compound  space group  case  expt.  functional  result
tetragonal NaLiMnF4  P4122  -  -  PBE+U  unit-cell edge length a 6.367 Å; lattice parameter c 8.952 Å
cubic Cu2O  Pn-3m  uniaxial [111] strain of +3%  unstrained Cu2O (cuprite, Pn-3m): a = 4.27 Å (299 K), density 6106 kg/m³  PBEsol  unit-cell edge length a 4.233 Å; crystallographic density Dx 6.272 g/cm^3; average nearest-neighbor distance 1.834 Å; shortest O–neighbor distance in the first coordination shell 1.833 Å; maximum first-shell bond length around oxygen 1.836 Å; ⟨ε⊥⟩ -1.484 %
rhombohedral BiSb3SeTe5  R3m  uniaxial strain ∥ [001]: +1.5%, transverse dimensions constant  -  PBE+D3(BJ)  average nearest-neighbor distance 3.012 Å; shortest Bi–neighbor distance in the first coordination shell 3.045 Å; maximum first-shell bond length around bismuth 3.257 Å
tetragonal K3Re2OBr10  I4/mmm  uniaxial [001] strain of -2%  -  PBEsol  mean atomic volume 30.0 A^3/atom
Cs2HgGeCl6  Amm2  +1.5% uniaxial strain along [001]  -  PBEsol  maximum first-shell bond length around chlorine 2.670 Å; ⟨ε⊥⟩ -0.400 %
trigonal Cd2MgSeTe2  P3m1  -  -  PBE  bulk modulus B0 38 GPa
rhombohedral CsKPtCl3Br3  R3m  in the unit cell of CsRbPtCl3Br3  -  r²SCAN  C33 23.10 GPa; C44 5.80 GPa
zinc blende SiGe  -  -  -  rVV10  mean atomic volume 22.1 A^3/atom